Calculated properties

1. tetragonal Ni2B (nickel boride) (I4/mcm), +2% (100) biaxial strain, out-of-plane dimension fixed: PBE near-Fermi-level density of states (DOS, window half-width ≈ 0.2 eV) 0.646 states/eV per atom, E_strain 11.56 meV per atom
2. PtCu (Amm2): LDA near-Fermi-level density of states (DOS, window half-width ≈ 0.2 eV) 0.773 states/eV per atom, average vF 4.733 10⁵ m/s
3. orthorhombic W3Ge2Si4 (Fmm2), -1.6% biaxial strain parallel to (010): PBEsol near-Fermi-level density of states (DOS, window half-width ≈ 0.2 eV) 0.102 states/eV per atom, E_strain 13.20 meV per atom, avg. in-plane stress (+ = tension) -9.777 GPa
4. monoclinic VW2CN2 (Cm), -1.5% biaxial strain parallel to (010): PBEsol near-Fermi-level density of states (DOS, window half-width ≈ 0.2 eV) 0.323 states/eV per atom, E_strain 13.22 meV per atom, avg. in-plane stress (+ = tension) -14.41 GPa
5. trigonal MoWCO (P3m1), at the lattice parameters of TaWCO: r2SCAN near-Fermi-level density of states (DOS, window half-width ≈ 0.2 eV) 0.390 states/eV per atom, average vF 2.599 10⁵ m/s
6. cubic In (Im-3m), under uniaxial strain of +2% in the [111] direction: MS2 near-Fermi-level density of states (DOS, window half-width ≈ 0.2 eV) 0.447 states/eV per atom, average vF 15.82 10⁵ m/s, E_strain 1.005 meV per atom, uniaxial stress (tension positive) -0.017 GPa
7. cubic Ti-Ni-Cu compound TiNi2Cu (Fm-3m): LDA near-Fermi-level density of states (DOS, window half-width ≈ 0.2 eV) 0.914 states/eV per atom, average vF 3.344 10⁵ m/s
8. fcc Rh: PBE near-Fermi-level density of states (DOS, window half-width ≈ 0.2 eV) 1.365 states/eV per atom, average vF 5.881 10⁵ m/s, modulus of rigidity (Hill average) 153.6 GPa, isotropic Young's modulus in the Voigt–Reuss–Hill (VRH) scheme 384.5 GPa, elastic tensor component C11 412.1 GPa, elastic tensor component C12 180.7 GPa; vs measured: shear modulus = 150 GPa (298 K), Young's modulus = 386 GPa (293 K, 99% purity), C11 = 413 GPa (single crystal), C12 = 194 GPa (fcc, 300 K)
9. hexagonal ZrRh3B2 (zirconium rhodium boride) (P6/mmm): optB88-vdW near-Fermi-level density of states (DOS, window half-width ≈ 0.2 eV) 0.396 states/eV per atom
10. rock-salt TiC: optB88-vdW near-Fermi-level density of states (DOS, window half-width ≈ 0.2 eV) 0.145 states/eV per atom
11. cubic HgCl (mercury chloride) (Fm-3m): r2SCAN+D3(BJ) near-Fermi-level density of states (DOS, window half-width ≈ 0.2 eV) 0.562 states/eV per atom, average vF 6.079 10⁵ m/s, relative energy vs. the I4/mmm polymorph 379.1 meV per atom
12. hcp Li (P63/mmc), +3.6% biaxial strain in the (11-20) plane, other dimensions held: PBEsol near-Fermi-level density of states (DOS, window half-width ≈ 0.2 eV) 0.502 states/eV per atom, average vF 7.930 10⁵ m/s, E_strain 5.002 meV per atom, avg. in-plane stress (+ = tension) 1.006 GPa
13. rhombohedral TaNb2VN4 (tantalum niobium vanadium nitride) (R3m): LDA near-Fermi-level density of states (DOS, window half-width ≈ 0.2 eV) 0.605 states/eV per atom
14. Fe3Co3Si2 (R3m), +0.5% biaxial strain in the (0001) plane: LDA near-Fermi-level density of states (DOS, window half-width ≈ 0.2 eV) 0.794 states/eV per atom, spin polarization near EF -35.27 %, maximum local spin moment 2.496 μ_B, E_strain 0.759 meV per atom, avg. in-plane stress (+ = tension) 2.525 GPa
15. L12 ZrAl3 (Pm-3m): PBEsol near-Fermi-level density of states (DOS, window half-width ≈ 0.2 eV) 0.448 states/eV per atom, average vF 7.169 10⁵ m/s, modulus of rigidity (Hill average) 71.49 GPa, isotropic Young's modulus in the Voigt–Reuss–Hill (VRH) scheme 176.2 GPa, elastic tensor component C11 189.9 GPa, elastic tensor component C12 69.86 GPa; vs measured: ZrAl3 (phase not stated): Young's modulus = 196 GPa (phase of the measured sample not explicitly stated)
16. tetragonal InNaO (indium sodium oxide) (P4/mmm), +2.4% biaxial strain parallel to (001): PBE+rVV10L near-Fermi-level density of states (DOS, window half-width ≈ 0.2 eV) 0.224 states/eV per atom, average vF 5.305 10⁵ m/s, E_strain 4.663 meV per atom, avg. in-plane stress (+ = tension) 1.810 GPa
17. rhombohedral NbSi3CGe3 (R3m): GFN1-xTB (tight binding) near-Fermi-level density of states (DOS, window half-width ≈ 0.2 eV) 1.630 states/eV per atom, modulus of rigidity (Hill average) 15.22 GPa, isotropic Young's modulus in the Voigt–Reuss–Hill (VRH) scheme 40.92 GPa, elastic tensor component C11 45.06 GPa, elastic tensor component C12 27.25 GPa, elastic tensor component C13 47.71 GPa
18. hexagonal La2Al2I (lanthanum aluminum iodide) (P63/mmc): PBE near-Fermi-level density of states (DOS, window half-width ≈ 0.2 eV) 0.434 states/eV per atom
19. orthorhombic BaCu3O4 (barium copper oxide) (Cmmm), +2% biaxial strain parallel to (001): r2SCAN+D3(BJ) near-Fermi-level density of states (DOS, window half-width ≈ 0.2 eV) 0.392 states/eV per atom
20. tetragonal Sr2TiNbO6 (strontium titanium niobium oxide) (P4/mmm), -1% biaxial strain parallel to (001): PBE near-Fermi-level density of states (DOS, window half-width ≈ 0.2 eV) 0.199 states/eV per atom, E_strain 3.340 meV per atom, avg. in-plane stress (+ = tension) -3.919 GPa
21. orthorhombic Ca-Zr-Pt-Pb compound CaZrPt2Pb (Cmmm), at p = 2 GPa: PBEsol (remark: doubtful: the k-mesh, or the interpolation on it, may be too coarse) near-Fermi-level density of states (DOS, window half-width ≈ 0.2 eV) 0.495 states/eV per atom
22. rhombohedral CrNbCSi (R3m): PBE near-Fermi-level density of states (DOS, window half-width ≈ 0.2 eV) 0.867 states/eV per atom, average vF 2.682 10⁵ m/s, spin polarization near EF -15.60 %, maximum local spin moment 0.500 μ_B
23. tetragonal Co2NI (P-4m2): PBEsol near-Fermi-level density of states (DOS, window half-width ≈ 0.2 eV) 1.123 states/eV per atom, average vF 1.947 10⁵ m/s, modulus of rigidity (Hill average) 12.34 GPa, isotropic Young's modulus in the Voigt–Reuss–Hill (VRH) scheme 35.64 GPa, elastic tensor component C11 149.2 GPa, elastic tensor component C12 99.12 GPa
24. rhombohedral TiCr3O6 (titanium chromium oxide) (R3), under uniaxial strain of +2% in the [1-100] direction: PBEsol near-Fermi-level density of states (DOS, window half-width ≈ 0.2 eV) 0.365 states/eV per atom, spin polarization near EF -99.72 %, maximum local spin moment 2.177 μ_B, E_strain 1.901 meV per atom, uniaxial stress (tension positive) 3.526 GPa
25. B2 TiCu: PBEsol near-Fermi-level density of states (DOS, window half-width ≈ 0.2 eV) 0.868 states/eV per atom, average vF 2.827 10⁵ m/s, spin polarization near EF -2.54 %, maximum local spin moment 0.575 μ_B
26. orthorhombic Ag-Cd-Sn compound Ag5CdSn2 (Pmm2), under uniaxial strain of -1% in the [100] direction: r2SCAN near-Fermi-level density of states (DOS, window half-width ≈ 0.2 eV) 0.222 states/eV per atom
27. CoNiSi4 (P4/mmm), at 3 GPa: PBEsol near-Fermi-level density of states (DOS, window half-width ≈ 0.2 eV) 0.180 states/eV per atom
28. cubic ordered Hf0.5Zr0.5W2 (F-43m), +3% biaxial strain parallel to (001): LDA near-Fermi-level density of states (DOS, window half-width ≈ 0.2 eV) 0.466 states/eV per atom
29. trigonal ordered GeS1.5Se0.5 (P3m1): PBE near-Fermi-level density of states (DOS, window half-width ≈ 0.2 eV) 0.150 states/eV per atom
30. trigonal CSi3 (P3m1), -1.2% biaxial strain parallel to (0001): GFN1-xTB (tight binding) near-Fermi-level density of states (DOS, window half-width ≈ 0.2 eV) 0.088 states/eV per atom, E_strain 3.602 meV per atom, avg. in-plane stress (+ = tension) -2.596 GPa
31. tetragonal Au2CdSiSe4 (I-4): PBE (remark: doubtful) near-Fermi-level density of states (DOS, window half-width ≈ 0.2 eV) 0.015 states/eV per atom
32. trigonal LiTiSe2 (lithium titanium selenide) (P-3m1), at the lattice parameters of LiTiS2: revPBE near-Fermi-level density of states (DOS, window half-width ≈ 0.2 eV) 0.436 states/eV per atom, average vF 4.459 10⁵ m/s